Calculated properties

With PET-OMat-S (machine-learned potential), we obtain for GaAl₂N₃ [C222] (under biaxial strain of +3% in the (100) plane) a total energy per atom referenced to zero strain of 16.59 meV atom⁻¹ and an average in-plane stress (tensile positive) of 7.708 GPa.